Computed values

potassium iron oxide (KFeO2) (P2_13) by DFT (PBEsol) => calculated band gap E_g 1.67 eV
gamma-Ni2SiO4(111) slab by r2SCAN+U => surface energy σ 2.01 J/m^2
La2(CO3)3 (R-3c) by hybrid DFT (HSE06) => ΔH_f -2.30 eV atom⁻¹ [experimental value: La2(CO3)3 (phase not stated): formation enthalpy = -750.9 kcal/mol (298 K)]
Pd-Ga-Sn compound Pd2GaSn3 (R-3m) by DFT (r2SCAN) => magnetic moment per atom 0.00 μB/atom
ZnCuThBaSi2 (P3m1) by DFT (r2SCAN) => ΔH_f -0.55 eV atom⁻¹
nickel zinc phosphide (Ni7ZnP2) (I4/mmm) by hybrid DFT (HSE06) => calculated band gap E_g 0.00 eV
Y-Pd compound Y7Pd3 (P6_3mc), (10-10) slab by DFT (r2SCAN) => E_vac − E_F 3.06 eV
SiC (P6_3), neutral Si vacancy (V_Si) by DFT (r2SCAN) => change in net spin moment caused by a single vacancy 0.00 μB